{"formula": "ZrGeO4", "sg": "I41/a", "case": "+0.8% biaxial strain in the (100) plane", "xc": "DD-RSH-CAM", "computed smallest direct gap [eV]": 7.386}
{"formula": "Rb4Na2PAs", "sg": "P-6m2", "xc": "PBEsol", "computed smallest direct gap [eV]": 0.208}
{"formula": "rhombohedral MgAgCl₃", "sg": "R3̄", "case": "(0001)-plane biaxial strain: +3%", "xc": "r²SCAN0", "computed smallest direct gap [eV]": 5.787}
{"formula": "monoclinic Sr₂Sc₂O₅", "sg": "C2/m", "case": "same cell size and shape as Ba₂Sc₂O₅", "xc": "LDA", "computed smallest direct gap [eV]": 3.159}
{"formula": "orthorhombic Ca₂HgF₆", "sg": "Immm", "case": "(001)-plane biaxial strain: +2.4%", "xc": "r2SCAN", "computed smallest direct gap [eV]": 3.764}
{"formula": "trigonal KLiZnTe₂", "sg": "P3m1", "xc": "HSE06", "computed smallest direct gap [eV]": 1.683}
{"formula": "rutile GeO₂", "case": "(110)-plane biaxial strain: -0.75%", "measured": "unstrained GeO2 (rutile, P42/mnm): band gap 4.68 eV", "xc": "TPSSh", "computed smallest direct gap [eV]": 3.229}
{"formula": "monoclinic AgGeSiP₃", "sg": "Cm", "xc": "HSE06", "remark": "doubtful", "computed smallest direct gap [eV]": 0.411}